Simulation summary

Within vdW-DF3-opt2, BiCuO₂ (bismuth copper oxide) (No. 11) is found to have a net magnetic moment of 0.00 μB per atom.
intermetallic SrPdZn (No. 62) was studied in r²SCAN, where its net magnetic moment equals 0.00 μB per atom.
K₃Cu₃As₂ (potassium copper arsenide) (No. 166) was studied in r2SCAN+rVV10, where its net magnetic moment equals 0.00 μB per atom.
intermetallic WNi (No. 11) was studied in r²SCAN, where its net magnetic moment equals 0.00 μB per atom.
Ta2MoC3 (Immm) was studied in r²SCAN, where its net magnetic moment equals 0.00 μB per atom.
Sc3SnB (Pm-3m) was studied in r²SCAN, where its net magnetic moment equals 0.00 μB per atom.
Within r2SCAN+U, NiO (nickel oxide) (No. 225) is found to have a net magnetic moment of 0.00 μB per atom.
Within r2SCAN+rVV10, Na₂Te₄O₉ (No. 2) is found to have a net magnetic moment of 0.00 μB per atom.